Computed values

Q: What does r2SCAN+rVV10 give for HoTb2Tl3S6 [C2/m, no. 12] (remark: 4f levels left out)?
A: The energy above hull is 0.0 meV/atom, the density is 6.93 g/cm³ and the formation energy with spin-orbit coupling is -1.700 eV/atom.

Task: estimate the r2SCAN+rVV10 result for In2PrRbBr6 [R3, no. 146].
Answer: distance to the next valence band 0.30 eV

Task: estimate the r²SCAN result for CuSr2LiN2 [P42/mnm, no. 136].
Answer: distance to the next valence band 0.22 eV

Q: What does r²SCAN give for Zn5PdSc2 [Cmcm, no. 63]?
A: The resistivity times mean free path along worst axis is 23.0 ×10⁻¹⁶ Ω m².